Simulation summary

With r²SCAN molecular dynamics, we obtain for one impact of a neutral 50 eV Kr atom on clean Si(100)-p(2×2) with buckled dimers (normal impact, in-plane distance from the aim point 1.79 Å for outermost-layer Si and 0.84 Å for Si at depth 1.4 Å, sample at 0 K, depths referenced to the topmost host atom, negative outward) (remark: one trajectory, not a mean) a distance of the incident particle from the nearest target atom 38.1 fs into the simulation of 1.74 Å, a distance of the incident particle from the nearest target atom 39.6 fs into the simulation of 1.75 Å, a distance of the incident particle from the nearest target atom 116.7 fs into the simulation of 2.49 Å, a distance of the incident particle from the nearest target atom 314.7 fs into the simulation of 2.77 Å, a distance of the incident particle from the nearest target atom 524.7 fs into the simulation of 3.08 Å and a distance of the incident particle from the nearest target atom 704.7 fs into the simulation of 4.05 Å.